We ran r2SCAN+rVV10 on Bi₃O₂SI₃ [P4mm, tetragonal] and found that its theoretical density is 7.20 g/cm^3, its energy above the lowest-energy combination of other phases is 66 meV atom⁻¹ and its cohesive energy is 3.14 eV atom⁻¹.
When Sn₅Hf₃Sr [P6/mmm, hexagonal] is calculated with r²SCAN, the theoretical density is 8.37 g/cm^3, the energy above the lowest-energy combination of other phases is 148 meV atom⁻¹, the cohesive energy is 4.45 eV atom⁻¹ and the density of states at the Fermi level is 0.49 per eV per atom.
We ran r²SCAN on Ru₃NbY₂ [P6₃/mmc, hexagonal] and found that its theoretical density is 8.55 g/cm^3, its energy above the lowest-energy combination of other phases is -9 meV atom⁻¹, its cohesive energy is 5.96 eV atom⁻¹ and its density of states at the Fermi level is 0.66 per eV per atom.
When NaSi₅BO₁₂ [P2₁, monoclinic] is calculated with r2SCAN+rVV10, the theoretical density is 2.14 g/cm^3, the energy above the lowest-energy combination of other phases is 56 meV atom⁻¹ and the cohesive energy is 6.35 eV atom⁻¹.
We ran r2SCAN+rVV10 on Ba3GeS5 [Pnma] and found that its theoretical density is 4.34 g/cm^3, its energy above the lowest-energy combination of other phases is -8 meV atom⁻¹ and its cohesive energy is 4.81 eV atom⁻¹. Measurements on it find a density of 4.329 g/cm³ (orthorhombic, single crystal, calculated from lattice parameters, X-ray).
When La₃Ge₂Cl₃ [C2/m, monoclinic] is calculated with r2SCAN+rVV10, the theoretical density is 5.00 g/cm^3, the energy above the lowest-energy combination of other phases is 35 meV atom⁻¹, the cohesive energy is 5.00 eV atom⁻¹ and the density of states at the Fermi level is 0.30 per eV per atom.
When Fe₂ZrSi₂ [I4/mmm, tetragonal] (without spin polarization) is calculated with r²SCAN, the theoretical density is 6.34 g/cm^3, the cohesive energy is 5.35 eV atom⁻¹ and the density of states at the Fermi level is 0.517 per eV per atom.
When L12 Pt₃Y [Pm-3m, cubic] is calculated with r²SCAN, the theoretical density is 16.24 g/cm^3 and the density of states at the Fermi level is 0.72 per eV per atom.